First-principles data

Ni5Fe4, (100)-oriented slab, parent-cubic {110} orientation, with a thickness of about 11 Å; HISS; calculated band-gap energy 0.00 eV
GaInPSb (#25), (100) facet, thickness t = 6.3 Å; DFT-HSE06; calculated band-gap energy 0.36 eV
VIr2Al8 (Immm); HISS+SOC; calculated band-gap energy 0.00 eV
Sr4PbSe5 (I4/m), (100) surface, 14.7 Å film; DFT-HSE06; calculated band-gap energy 2.49 eV